Crystal, Case, Method, Remark, Result
gaseous Ni(CH3O)2, -, ωB97X-D3(BJ), -, dipole moment 0.04 D
gaseous IrH(MeCp)(SH), -, ωB97X-D3(BJ), -, dipole moment 4.03 D
gaseous SiCl(CH3)(NH2)2, -, ωB97X-D3(BJ), -, dipole moment 2.16 D
gaseous Pt(SiF2CH3)(CH3)2Cp, -, ωB97X-D3(BJ), -, dipole moment 3.46 D
gaseous Ru(CH3S)Cp, -, ωB97X-D3(BJ), -, dipole moment 2.56 D
gaseous PtH(CH3)2F, -, ωB97X-D3(BJ), -, dipole moment 3.85 D
gaseous Pt(C8H11O2)2 (C8H11O2 has SMILES CC(=O)C1=C([O-])CCCC1), "from the crystal with space group Pbca, 4 formula units per primitive cell, hypothetical packing copied from the Pd analogue", rev-vdW-DF2, -, dipole moment 0.00 D; Pt-O bond length (avg.) 1.982 Å
gaseous Rh(CH3C(O)O)(CO)2, -, ωB97X-D3(BJ), -, dipole moment 0.97 D
gaseous Lu(diglyme)(hfac)3, "from the crystal with space group Pna21, 4 formula units per primitive cell, hypothetical packing copied from the Tb analogue", rev-vdW-DF2, -, dipole moment 8.02 D; Lu-O bond length (avg.) 2.360 Å
gaseous Rh(NH2)F5, -, ωB97X-D3(BJ), spin-contaminated, dipole moment 7.06 D
gaseous BBr2NHN(CH3)2, -, ωB97X-D3(BJ), -, dipole moment 3.83 D
gaseous Ta(C2H5)2F3, -, ωB97X-D3(BJ), -, dipole moment 2.24 D
gaseous C3H6AsN (SMILES C[As](C)C#N), "from the crystal with space group P1̄, 2 formula units per primitive cell", rev-vdW-DF2, -, dipole moment 4.56 D; lowest harmonic wavenumber 116 cm-1; As-C bond length (avg.) 1.973 Å
"gaseous BiC4H10, the monomer of Bi2(Et)4", "from the crystal with space group P21/c, 2 formula units per primitive cell", rev-vdW-DF2, -, dipole moment 0.29 D; lowest harmonic wavenumber 63 cm-1